Within DD-RSH-CAM, Mg2MnBr6 (space group P-31m) is found to have a net spin moment of 0.56 μB per atom.
Within PBEsol, Zr on the Y site in BiY₂O₂ (space group #139) (1 of 10 replaced) is found to have a lattice parameter a of 3.829 Å, a unit cell dimension c of 13.05 Å, a mean dopant–neighbour distance over the 4 closest atoms of 2.073 Å and a change in average atomic volume of -2.624 %.
Ti₂ZrSi₂ (space group #127) was studied in PBEsol, where its D(E) averaged from about 0.4 eV below to about 0.4 eV above EF equals 0.710 states/eV per atom and its excess enthalpy over a mechanical mixture of P4/mbm Ti₃Si₂ and P4/mbm Zr₃Si₂ equals 52.86 meV atom⁻¹.
Within PBEsol, Ba2ZrRuO6 (space group Fm-3m) is found to have a D(E) averaged from about 0.4 eV below to about 0.4 eV above EF of 0.297 states/eV per atom, a spin polarisation of the electronic states near the Fermi level of -56.84 % and a largest on-site spin moment of 1.175 μ_B.
Within r2SCAN, Pb on the Ti site in Au₄Ti (space group #12) (1 of 6 replaced) is found to have a lattice parameter a of 9.271 Å, a b-axis lattice constant of 4.038 Å, a unit cell dimension c of 6.585 Å, a mean dopant–neighbour distance over the 12 closest atoms of 3.000 Å and a change in average atomic volume of 2.656 %.
Within r2SCAN, a neutral Br self-interstitial in CdTlSbBr₆ (space group #149) (27-site supercell) is found to have a maximum host-atom displacement of 1.395 Å.
Fe on the Co site in In₅CoSc (space group #123) (1 of 4 replaced) was studied in PBEsol, where its substitution energy E_sub equals 0.52 eV.
The (112̄0) face of Cu₂LaP₂ (space group #164) (7.9 Å thick) was studied in HSE06 (remark: doubtful: it includes the strain energy of another functional's geometry), where its γ_surf equals 0.82 J/m^2.